DFT results

## a free-standing (100) film of 7 cation layers cut from polar orthorhombic (Pca21) Hf0.5Zr0.5O2, polar axis c, Hf and Zr in alternate planes, bare
r2SCAN+rVV10 results
remark: not checked against measurements
average metal–oxygen bond distance for O bonded to 2 cations at the positively poled surface: 2.02 angstrom
average Bader charge on O atoms bonded to 2 cations at the positively polarized surface: -1.27 e
average metal–oxygen bond distance for O bonded to 3 cations at the positively poled surface: 2.08 angstrom
average Bader charge on O atoms bonded to 3 cations at the positively polarized surface: -1.31 e
average metal–oxygen bond distance for O bonded to 4 cations at the positively poled surface: 2.23 angstrom
average Bader charge on O atoms bonded to 4 cations at the positively polarized surface: -1.34 e

## Pca2_1 ZrO2 (011) slab in vacuum (7 cation layers), polar c axis, bare surfaces
r2SCAN+rVV10 results
remark: not checked against measurements; it may have no barrier to the lower form; only metastable
average metal–oxygen bond distance for O bonded to 2 cations at the positively poled surface: 2.02 angstrom
average Bader charge on O atoms bonded to 2 cations at the positively polarized surface: -1.29 e
average metal–oxygen bond distance for O bonded to 3 cations at the positively poled surface: 2.15 angstrom
average Bader charge on O atoms bonded to 3 cations at the positively polarized surface: -1.33 e